AM05 run on Y2BiTe in R-3m, rhombohedral, (11-20) surface plane, 6.6 Å slab (remark: doubtful: it includes the strain energy of another functional's geometry) finished: surface energy = 0.93 J/m2
r2SCAN run on ScNbN2 in P63/mmc, hexagonal finished: volume = 10.8 Å³/atom
LDA run on Ga5AlN4P2 in R3, rhombohedral, substitutional boron impurity at the gallium site (B_Ga) (next to 4 N), site fraction 1/10 (remark: doubtful: it includes the strain energy of another functional's geometry) finished: substitution energy = 2.52 eV
GAM run on CaZnIn in Pnma, Cd substituting for In, 1 in 8 (remark: doubtful: it includes the strain energy of another functional's geometry) finished: substitution energy = 0.14 eV
PBEsol run on Ca4PbTe5 in I4/mmm, tetragonal, (110) surface plane, 9.5 Å slab finished: electron affinity = 3.25 eV
HSE12 run on CuAlSe2 (copper aluminum diselenide) in P42/m, tetragonal, (101) surface plane, 12.5 Å slab finished: calculated band gap = 3.55 eV; vs experimental value: bulk CuAlSe2 (chalcopyrite, I-42d): band gap = 2.7 eV (298 K)
r2SCAN+SOC run on Ba3AlSb2SO8 in P-1, close pair finished: density of states within about 0.4 eV of the Fermi level = 0.090 states/eV per atom
r2SCAN+SOC run on MgPt2Si2 in C2/m, monoclinic, (010) surface plane, 10.3 Å slab (remark: doubtful: it includes the strain energy of another functional's geometry) finished: surface energy = 2.12 J/m2